Simulation summary

Q: What does r2SCAN+rVV10 give for the reaction Si-O + NH3 → Si-NH2 + H-O of one molecule with one Si-O bond in SiO$_{2}$ glass of ordinary density modelled by the bond-switching method (final state, one representative site with initial d(Si–O) = 1.61 Å and ∠Si–O–Si = 146°, attacked Si neighbors 4 O, leaving O neighbors 2 Si) (remark: the glass is a bond-switching model; other bonds change too)?
A: The distance of the departing oxygen atom from the attacked silicon atom is 2.48 Å, the Si–N_mol distance at the attacked Si is 1.76 Å, the separation of the migrating hydrogen from the molecule-derived nitrogen is 3.25 Å and the distance between the leaving O and the transferred H is 0.97 Å.

Q: What does r2SCAN+rVV10 give for the reaction Si-O + H2O → Si-OH + H-O of one molecule with one Si-O bond in carbon-doped oxide (SiCOH) with one CH3 per Si (amorphous Si$_{22}$C$_{22}$O$_{33}$H$_{66}$ model) (product structure for one 1.63 Å bond taken as typical, between an attacked Si with 3 O and 1 C nearest neighbours and a leaving O with 2 Si at 130° to the bond) (remark: the glass is a bond-switching model)?
A: The distance of the departing oxygen atom from the attacked silicon atom is 3.05 Å, the Si–O_mol distance at the attacked Si is 1.65 Å, the separation of the migrating hydrogen from the molecule-derived oxygen is 1.85 Å and the distance between the leaving O and the transferred H is 0.98 Å.

Q: What does r2SCAN+rVV10 give for the reaction Si-O + CH3OH → Si-OCH3 + H-O of one molecule with one Si-O bond in organosilica glass (SiCOH) with Si:CH3 = 3:2 (model composition Si$_{27}$C$_{18}$O$_{45}$H$_{54}$) (product structure for one 1.62 Å bond taken as typical, between an attacked Si with 3 O and 1 C nearest neighbours and a leaving O with 2 Si at 150° to the bond) (remark: the glass is a bond-switching model)?
A: The distance of the departing oxygen atom from the attacked silicon atom is 3.47 Å, the Si–O_mol distance at the attacked Si is 1.64 Å, the separation of the migrating hydrogen from the molecule-derived oxygen is 1.82 Å and the distance between the leaving O and the transferred H is 0.97 Å.

Task: estimate the r2SCAN+rVV10 result for the reaction Si-O + HF → Si-F + H-O of one molecule with one Si-O bond in OSG network (SiCOH) of composition Si$_{32}$C$_{16}$O$_{48}$H$_{32}$ whose bridging units are 25% CH$_{2}$ (one 1.63 Å bond screened for a low transition-state energy, first shell of attacked Si: 3 O and 1 C, of leaving O: 2 Si at 138° from the bond, molecule at the site but not yet reacted) (remark: the glass is a bond-switching model).
Answer: distance of the departing oxygen atom from the attacked silicon atom 1.66 Å, Si–F_mol distance at the attacked Si 3.58 Å, separation of the migrating hydrogen from the molecule-derived fluorine 0.95 Å and distance between the leaving O and the transferred H 1.69 Å

Q: What does r2SCAN+rVV10 give for the reaction Si-O + H2O → Si-OH + H-O of one molecule with one Si-O bond in amorphous SiO2 with one OH group to six Si (modelled as Si36O75H6) (at one 1.61 Å bond picked as typical, with the attacked Si bonded to 4 O, and the leaving O to 2 Si at an angle of 171° to the bond, with the molecule beside it, before it reacts) (remark: the glass is a bond-switching model)?
A: The distance of the departing oxygen atom from the attacked silicon atom is 1.62 Å, the Si–O_mol distance at the attacked Si is 3.02 Å, the separation of the migrating hydrogen from the molecule-derived oxygen is 0.97 Å and the distance between the leaving O and the transferred H is 2.19 Å.

Task: estimate the r2SCAN+rVV10 result for the reaction Si-O + NH3 → Si-NH2 + H-O of one molecule with one Si-O bond in P-doped amorphous SiO2 (PSG) with eight Si atoms for every P atom (simulation cell Si$_{32}$P$_{4}$O$_{74}$) (at one 1.63 Å bond picked for a low transition state and for a low product, with the attacked Si bonded to 4 O, and the leaving O to 1 P and 1 Si at an angle of 155° to the bond, with the molecule beside it, before it reacts) (remark: the glass is a bond-switching model).
Answer: distance of the departing oxygen atom from the attacked silicon atom 1.74 Å, Si–N_mol distance at the attacked Si 1.97 Å, separation of the migrating hydrogen from the molecule-derived nitrogen 1.02 Å and distance between the leaving O and the transferred H 2.53 Å

Q: What does r2SCAN+rVV10 give for the reaction Si-O + HF → Si-F + H-O of one molecule with one Si-O bond in glassy MgSiO$_{3}$ (at one 1.62 Å bond picked as typical, with the attacked Si bonded to 4 O, and the leaving O to 1 Si and 2 Mg at angles of 98° and 130° to the bond, at the transition state) (remark: a learned potential made the glass; other bonds change too; the highest of 2 saddles)?
A: The distance of the departing oxygen atom from the attacked silicon atom is 1.87 Å, the Si–F_mol distance at the attacked Si is 1.78 Å, the separation of the migrating hydrogen from the molecule-derived fluorine is 1.84 Å and the distance between the leaving O and the transferred H is 0.98 Å.

Task: estimate the r2SCAN+rVV10 result for the reaction Si-O + H2O → Si-OH + H-O of one molecule with one Si-O bond in glassy HfSiO$_{4}$ (at one 1.65 Å bond picked for a low transition state, with the attacked Si bonded to 4 O, and the leaving O to 1 Si and 2 Hf at angles of 102° and 127° to the bond, with the molecule beside it, before it reacts) (remark: a learned potential made the glass; other bonds change too).
Answer: distance of the departing oxygen atom from the attacked silicon atom 1.64 Å, Si–O_mol distance at the attacked Si 2.90 Å, separation of the migrating hydrogen from the molecule-derived oxygen 0.98 Å and distance between the leaving O and the transferred H 2.03 Å